Crystal & Symmetry & System & Theory & Remark & Result \\
\hline
a-GaZnO (Ga:Zn = 1:2) & - & O atom (bonded to 2 Ga and 1 Zn at 1.84 to 1.95 Å) (the higher in coupling of 2 such), quenched sample no. 4, free of defects & HSE06 on r²SCAN geometries & such values missed their lab check; a learned potential made the glass & oxygen-17 quadrupolar coupling C_Q 6.50 MHz \\
MoC (molybdenum carbide) & No. 187 & cadmium substitutional on carbon (Cd_C), element-rich limits at μ_i = μ_i(pure element) or where a vacancy formation energy reaches zero, other compounds neglected & RPBE on r²SCAN geometries & not checked against measurements & solution energy of Cd under Mo-rich conditions, relative to bulk Cd 9.14 eV; solution energy of Cd under C-rich conditions, relative to bulk Cd 9.51 eV \\